Calculated properties

Q: What does r2SCAN+D3(BJ) give for WMoSeTe3 (space group Pm, monoclinic)?
A: The enthalpy of formation is -0.28 eV atom⁻¹.

Task: estimate the MACE-MPA-0 (machine-learned potential) result for V3SnSe8 (space group P-3m1, trigonal) (remark: doubtful: it includes the strain energy of another functional's geometry).
Answer: enthalpy of formation -0.53 eV atom⁻¹

Q: What does hybrid DFT (HSE06) give for Ba3Sr2SnS6 (space group C2, monoclinic)?
A: The enthalpy of formation is -1.95 eV atom⁻¹.

Task: estimate the DFT (r2SCAN) result for SmPtSi (space group I41md, tetragonal).
Answer: enthalpy of formation -1.16 eV atom⁻¹